DFT results

Within r²SCAN + T-matrix and Boltzmann transport, Co_Si in 4H-SiC (4H, hexagonal silicon site, +1 charge state, electron-phonon scattering neglected, isotropic average) (remark: this method missed its lab check on dopants that give free carriers; the defect's scattering is probably a little low) is found to have a kL (300 K, defect conc. 1e17 cm⁻³) of 428 W/m·K, a κph (T = 300 K, n_def = 1 × 10¹⁸ cm⁻³) of 421 W/m·K, a lattice thermal conductivity κl (300 K, 1e19 defects/cm³) of 371 W/m·K, a kph (300 K, defect conc. 1e20 cm⁻³) of 234 W/m·K and a lattice thermal conductivity at 300 K for a defect concentration of 1 × 10²¹ cm⁻³ of 109 W/m·K.